r2SCAN+rVV10 gives ZrInBi in I4/mmm a ⟨V_Bader⟩(Zr) of 18.4 Å3, a ⟨V_Bader⟩(In) of 24.8 Å3 and a ⟨V_Bader⟩(Bi) of 33.4 Å3.
r2SCAN gives NbCrSi in Pnma, no. 62 a ⟨V_Bader⟩(Nb) of 14.9 Å3, a ⟨V_Bader⟩(Cr) of 11.7 Å3 and a ⟨V_Bader⟩(Si) of 17.4 Å3.